{"formula": "gas-phase dissociative ionization e⁻ + CoCl2(NMe3) → CoCl(NMe3)⁺ + Cl + 2 e⁻", "xc": "r²SCAN-D4//ωB97X-D3(BJ)", "remark": "not checked against measurements", "thermochemical threshold energy at 0 K [eV]": 10.83}
{"formula": "amorphous InGaZnO4 (cooled at 3 K/ps)", "case": "O atom (bonded to 1 In, 1 Ga and 1 Zn; to 1 In, 1 Ga and 2 Zn without the defect; 3.39 Å from the defect) at an O vacancy (charge 0; the missing O was bonded to 1 In, 1 Ga and 2 Zn; nearest metals Zn at 1.7 Å, Ga at 1.8 Å, Zn at 2.3 Å, In at 2.4 Å and Zn at 2.9 Å)", "xc": "LAK on r²SCAN geometries", "remark": "such values missed their lab check; a learned potential made the glass", "quadrupole coupling C_Q of ¹⁷O [MHz]": 4.24}
{"formula": "the gas-phase dissociative ionization e⁻ + NbF5(NH3) → NbF5 + NH3⁺ + 2 e⁻", "xc": "B2GP-PLYP-D3(BJ)//ωB97X-D3(BJ)", "remark": "not checked against measurements", "thermochemical threshold energy at 0 K [eV]": 11.27}
{"formula": "layered hexagonal (held flat) AlN with Ge on 6.25% of the cation sites and compensating vacancies on 2.08% of the cation sites", "case": "stress-free, one quasi-random Al44Ge3N48 cell", "xc": "r²SCAN+rVV10", "mean Bader charge of Al [e]": 2.53, "mean Bader charge of Ge [e]": 2.16, "mean Bader charge of N [e]": -2.45}
{"formula": "a-InGaZnO (In:Ga:Zn = 4:1:1)", "case": "Ga atom (bonded to 5 O; 3.44 Å from the defect) at an O vacancy holding one H (charge +1; as H on metal; the missing O was bonded to 3 In and 1 Zn; nearest metals In at 2.0 Å, In at 2.2 Å, Zn at 2.3 Å, In at 2.4 Å and Zn at 3.2 Å)", "xc": "HSE06 on r²SCAN geometries", "remark": "such values missed their lab check; a learned potential made the glass", "quadrupole coupling C_Q of ⁷¹Ga [MHz]": 13.5}
{"formula": "stepwise complex formation reaction [CeF(H2O)7]²⁺ + F⁻ ⇌ [CeF2(H2O)6]⁺ + H2O in aqueous medium", "xc": "PBE0-D3(BJ)/SMD//B3LYP-D4 with no outer waters", "remark": "the same calculation in ωB97M-V/SMD missed its lab check; the method's mean absolute error on like measurements is 8.8 log units", "log10 of the binding constant at 25 °C": 15.3}
{"formula": "α-alumina", "sg": "R-3c, #167", "case": "hydrogen–silicon defect pair (H_i–Si_Al), charge -1, spin 1/2, about C3 symmetry, nucleus: Al with 6 O at 1.88 to 1.96 Å, 3.1 Å from the atom with the most spin", "xc": "DD-PBE0 on HSE06 geometries", "remark": "the isotropic part lacks core polarization", "isotropic ²⁷Al hyperfine coupling a [MHz]": -5.41, "axial ²⁷Al hyperfine coupling b (A∥ = a + 2b) [MHz]": 0.79}
{"formula": "amorphous oxide of In and Zn in the atomic ratio 1:1", "case": "O atom (bonded to 3 In and 1 Zn; 2.82 Å from the defect) at an O vacancy holding one H (charge +1; as H on metal; the missing O was bonded to 3 In and 1 Zn; nearest metals Zn at 1.9 Å, In at 2.2 Å, In at 2.6 Å, In at 2.7 Å and Zn at 2.7 Å)", "xc": "HSE06 on r²SCAN geometries", "remark": "such values missed their lab check; a learned potential made the glass; the sign means little, as η is near 1", "quadrupole coupling C_Q of ¹⁷O [MHz]": -3.56}
{"formula": "single Mo adatom on one layer of pseudomorphic Pd on W(110)", "xc": "r²SCAN+rVV10", "remark": "functionals disagree on its spin; the added element's arrangement is assumed", "distance to the nearest Pd atom (at its lowest site) [Å]": 2.62, "height above the clean surface's outermost atom (at its lowest site) [Å]": 1.96, "Bader charge (at its lowest site) [e]": 0.48, "magnitude of its Hirshfeld spin moment (at its lowest site) [μB]": 3.94}
{"formula": "bare monoclinic WO3(001)", "case": "ordered monolayer of the alcohol C18H38O (R-OH → RO* + H*, R = octadecyl, H* on a surface anion)", "xc": "rev-vdW-DF2", "remark": "this kind of calculation missed its lab check; at one density or more, protons moved, so the layer isn't quite the equation's product", "packing density with the lowest energy per molecule (out of 1.84 and 3.69) [molecules/nm²]": 3.69}
{"formula": "Ge(100)-(2×1), with one H on each dimer atom", "case": "band of the bend of GeH bonded to three Ge (2 modes per cell) at the reacting site before the step Ge-H* + SiMe3(NMe2) → Ge-SiMe3* + HNMe2, 1.3 nm² cell", "xc": "GGA-PBEsol", "remark": "not checked against measurements; rough, from few k-points", "infrared intensity (per cell, summed over both in-plane directions) [km/mol]": 1100}
{"formula": "a-InGaZnO (In:Ga:Zn = 2:3:1)", "case": "Ga atom (bonded to 5 O; 3.41 Å from the defect) at interstitial H (charge +1; as a hydroxyl; nearest metals Ga at 2.4 Å, Ga at 2.7 Å, In at 2.7 Å, Zn at 2.8 Å and Ga at 2.9 Å)", "xc": "HSE06 on r²SCAN geometries", "remark": "such values missed their lab check; a learned potential made the glass", "quadrupole coupling C_Q of ⁷¹Ga [MHz]": 18.3}
{"formula": "double-layer MoSi2N4 with no interlayer rotation and AbBcBbA BcCaCcB stacking order", "case": "stacking listed bottom to top, anions in uppercase, symmetric dual-gate doping, electronic temperature 300 K, fixed atomic positions, step = top minus bottom vacuum potential, both extrapolated to the midplane between the outermost atoms", "xc": "r²SCAN+rVV10", "remark": "this method missed its lab check", "electrostatic potential step with 3×10¹³ electrons per cm² [mV]": 17.0}
{"formula": "α-quartz silica", "case": "nitrogen dopant on an oxygen site, global-minimum configuration found for each charge state", "xc": "DD-r²SCAN", "remark": "not checked against measurements", "relaxation volume (charge 0) [Å³]": 3.1}
{"formula": "amorphous oxide of In and Ga in the atomic ratio 1:1", "case": "O atom (of a hydroxyl; neighbours Ga at 1.88 Å (which has 4 O), Ga at 1.96 Å (6 O); H at 1.002 Å; 1.0 Å from the defect) at interstitial H (charge -1; as a hydroxyl; nearest metals Ga at 2.4 Å, Ga at 2.4 Å, Ga at 2.6 Å, In at 2.9 Å and In at 3.1 Å)", "xc": "r²SCAN", "remark": "such values missed their lab check; a learned potential made the glass; it may ionize in a larger cell; metals trap two of the electrons, and in HSE06 such forms are almost never as stable as charge +1; includes a lasting rearrangement of the glass", "quadrupole coupling C_Q of ¹⁷O [MHz]": 5.17, "field-gradient asymmetry η": 0.58}
{"formula": "bilayer of GaSe-type In2SSe (Se-In-In-S from the bottom) on InSe in AbbA CbbC stacking", "case": "stacking order: bottom → top, anions: uppercase, in-plane lattices: strained to match", "xc": "rev-vdW-DF2", "remark": "not checked against measurements", "valence band maximum relative to the vacuum above [eV]": -6.098, "conduction band minimum relative to the vacuum above [eV]": -5.123}
{"formula": "iridium monosilicide", "sg": "Pnma, #62", "case": "vacancy on the iridium sublattice", "xc": "r²SCAN", "remark": "not checked against measurements; the perfect crystal would probably distort at 0 K; a lower path may exist; the crystal distorts easily, so it may depend on the cell", "migration volume (along c) [Å³]": 5.0, "magnitude of the saddle's imaginary frequency (along c) [THz]": 2.0}
{"formula": "interstitial Ir impurity in hydrogenated silicon nitride dielectric (amorphous SiN:H, [H] = 20 at.%)", "case": "charge state q = 0, lowest-energy site per supercell, averaged over supercells", "xc": "r²SCAN", "remark": "not checked against measurements; the glass is a bond-switching model", "solution energy (against bulk Ir) [eV]": 1.58, "solution energy (against a free Ir atom) [eV]": -5.53}
{"formula": "dissociation of adsorbed SiClF3 into SiClF2* and F* on Si-terminated CoSi2(111)", "xc": "harmonic transition-state theory on rev-vdW-DF2", "remark": "this method missed its lab check on barriers", "log10 of the forward rate constant in s⁻¹ (200 °C)": 1.1, "log10 of the forward rate constant in s⁻¹ (300 °C)": 3.0, "log10 of the forward rate constant in s⁻¹ (400 °C)": 4.4, "log10 of the backward rate constant in s⁻¹ (300 °C, per site at unit coverages)": -0.8, "log10 of the reaction probability per collision from the gas (300 °C)": -10.8}
{"formula": "amorphous SiOCN with 11 at.% H (Si40O40N18C10H14 model)", "case": "one NO molecule, at one cell's bottleneck, in a ring of 10 Si, 2 C, 2 N and 6 O atoms, centred 2.16 Å from the nearest atom of the undisturbed glass, closest contact N to O 2.30 Å, at the transition state", "xc": "r²SCAN+rVV10", "remark": "the glass is a bond-switching model; the search can miss sites where the gas takes an electron or reacts", "harmonic wavenumber of the guest with the glass held still (highest mode) [cm-1]": 1950, "harmonic wavenumber of the guest with the glass held still (2nd highest mode) [cm-1]": 270, "harmonic wavenumber of the guest with the glass held still (3rd highest mode) [cm-1]": 220, "harmonic wavenumber of the guest with the glass held still (4th highest mode) [cm-1]": 190, "harmonic wavenumber of the guest with the glass held still (5th highest mode) [cm-1]": 160}
{"formula": "rutile tin dioxide", "sg": "P4_2/mnm, #136", "case": "niobium–aluminum defect pair (Nb_Sn–Al_Sn), charge 0, atom: Al with 6 O at 1.91 to 2.09 Å, part of the defect", "xc": "PBEsol ΔSCF on r²SCAN geometries", "remark": "such values missed their lab check, which had only other elements", "core-level Al 2p binding-energy shift (relative to Al on Sn's site at charge -1) [eV]": 0.72}
{"formula": "zeta-niobium pentoxide", "case": "chlorine dopant on an oxygen site, 8f position, CN = 2 (Nb), average neighbour distance 1.94 Å", "xc": "r²SCAN with HSE06 band edges + a polaron self-interaction correction", "remark": "this method missed its lab check on levels", "zero phonon line (hole capture at charge 0) [eV]": 3.50, "relaxation energy (hole capture at charge 0) [eV]": 0.58, "mean phonon energy (hole capture at charge 0) [meV]": 81, "lower bound on the Huang Rhys factor (hole capture at charge 0)": 7.1, "classical barrier to nonradiative capture (hole capture at charge 0) [eV]": 3.71, "emission width at 300 K (hole capture at charge 0) [eV]": 0.53}
{"formula": "neutral Na atom interacting with a neutral Rh atom in vacuum", "case": "head-on impact, CM-frame energies, lowest electronic state obtained", "xc": "scalar-relativistic MP2", "remark": "not checked against measurements", "distance of closest approach (at 1 eV) [Å]": 1.909, "distance of closest approach (at 3 eV) [Å]": 1.722, "distance of closest approach (at 10 eV) [Å]": 1.445, "distance of closest approach (at 30 eV) [Å]": 1.211, "distance of closest approach (at 100 eV) [Å]": 0.953, "distance of closest approach (at 300 eV) [Å]": 0.713}
{"formula": "a-InGaZnO (In:Ga:Zn = 1:1:2)", "case": "In atom (neighbours O at 2.10, 2.13, 2.15, 2.21 and 2.38 Å; nearest metal Zn at 3.00 Å; 2.2 Å from the defect) at an O vacancy (charge +1; the missing O was bonded to 1 In and 2 Zn; nearest metals Zn at 1.7 Å, Zn at 2.2 Å, In at 2.2 Å, Zn at 2.8 Å and In at 3.2 Å)", "xc": "LAK on r²SCAN geometries", "remark": "not checked against measurements; a learned potential made the glass; it may ionize in a larger cell; the isotropic part lacks core polarization; this form is never the stable one in HSE06", "isotropic ¹¹⁵In hyperfine coupling [MHz]": 591, "principal ¹¹⁵In hyperfine value (smallest in size) [MHz]": 569, "principal ¹¹⁵In hyperfine value (middle in size) [MHz]": 570, "principal ¹¹⁵In hyperfine value (largest in size) [MHz]": 636}
{"formula": "neutral Kr atom interacting with a neutral Zr atom in vacuum", "case": "spin-polarized (unrestricted), lowest state found", "xc": "scalar-relativistic ωB97M-V", "remark": "unlike r2SCAN's", "net number of unpaired spins (2.4 Å apart)": 2, "net number of unpaired spins (2.6 Å apart)": 2, "net number of unpaired spins (2.8 Å apart)": 2, "net number of unpaired spins (3 Å apart)": 2}
{"formula": "vapor-phase BH3 addition to RuO4 producing RuH(O)3(BH2O)", "xc": "ωB97M-V//ωB97X-D3(BJ) (ωB97X-V for some structures)", "remark": "not checked against measurements; DFT didn't confirm the whole path; spin-contaminated; a lower saddle may exist", "transition-state enthalpy at 298 K (relative to the separated reactants, singlet path, step 2 of 2) [kJ/mol]": -34.2}
{"formula": "SiN(CH3)2 on the (321) surface of molybdenum", "xc": "rev-vdW-DF2", "shortest bond from adsorbate N to surface Mo [Å]": 2.33, "shortest bond from adsorbate Si to surface Mo [Å]": 2.46, "longest C-N bond length within the adsorbate [Å]": 1.48, "N-Si bond length within the adsorbate [Å]": 1.84}
{"formula": "electron-induced dipolar dissociation (DD) of an isolated As(SH) molecule into As⁺ and [SH]⁻", "xc": "PBE0-D3(BJ)//ωB97X-D3(BJ)", "remark": "not checked against measurements; an atom's spin-orbit lowering may be too small", "thermochemical threshold energy at 0 K [eV]": 10.22}
{"formula": "gas-phase dissociative ionization e⁻ + HfCp2Br → HfCp2 + Br⁺ + 2 e⁻", "xc": "r²SCAN-D4//ωB97X-D3(BJ)", "remark": "not checked against measurements; a ground state's spin is unsure", "thermochemical threshold energy at 0 K [eV]": 16.60}
{"formula": "CH2CHCHCH2 adsorbed on the N/Ti termination of TiN(100)", "xc": "RPBE//rev-vdW-DF2", "remark": "the same calculation in rev-vdW-DF2 missed its lab check", "adsorption energy (negative if bound) [eV]": -0.06, "formation energy (against CH4(g) and H2(g)) [eV]": 5.01}
{"formula": "bixbyite indium oxide", "case": "zinc dopant on an indium site, charge 0, spin 1/2, on the In site with 6 O at a mean 2.19 Å, about C2 symmetry, nucleus: In with 6 O at 2.12 to 2.24 Å, 4.93 Å from the atom with the most spin, mean of 2 alike", "xc": "r²SCAN on HSE06 geometries", "remark": "a lower, rearranged state exists", "quadrupole coupling eQVzz/h of ¹¹⁵In [MHz]": -115, "net spin on the atom (in its Voronoi cell) [electrons]": 0.000}
{"formula": "zinc-blende aluminum arsenide", "sg": "F-43m, #216", "case": "oxygen interstitial, electrically neutral", "xc": "GGA-PBEsol", "remark": "from a small supercell, whose images affect the defect strongly; rough, as an atom is too loosely held to be harmonic", "stretching force constant between O and Al (the nearest Al) [eV/Å²]": 20.2, "stretching force constant between O and As (the nearest As) [eV/Å²]": 19.9, "stretching force constant between O and As (the 2nd nearest As) [eV/Å²]": 1.5, "stretching force constant between O and Al (the 2nd nearest Al) [eV/Å²]": 0.1, "stretching force constant between O and Al (the 3rd nearest Al) [eV/Å²]": 0.3}